Simulation summary

ordinary C–C bond in the vicinity of the interface of SiO₂ with the polar surfaces of 4H-SiC (model 4), 1.1 Å into the 4H-SiC from interface 1, the Si face, (0001), of 4H-SiC against SiO2, total charge 0, reaction: C-C + H2S → C-SH + H-C
functional: RPBE
remark: one path at one site in one model; an end point may not be fully relaxed; more than one step, with one saddle converged; not checked against measurements
ETS − E(site⁰) − E(H₂S, gas): 5.42 eV